Simulation summary

Calculations on orthorhombic BaAu₂P₄(001) on top of hexagonal CdSe(101̄0) with r²SCAN+rVV10 yield a smallest cross-interface atomic separation of 2.31 Å. With r²SCAN+rVV10, we obtain for MAX-phase Ti₂AlN(0001) on top of tetragonal InGaP₂(100) [zincblende (110)] a smallest cross-interface atomic separation of 2.35 Å and an interfacial dipole shift of 0.26 eV. With r²SCAN+rVV10, we obtain for hexagonal PtSn(101̄1) on top of tetragonal BaHI(001) a smallest cross-interface atomic separation of 2.69 Å and an interfacial dipole shift of 0.43 eV. Calculations on B2 TbMg(100) on top of loellingite FeAs₂(101) with r²SCAN+rVV10 yield a smallest cross-interface atomic separation of 2.60 Å and an interfacial dipole shift of -2.01 eV.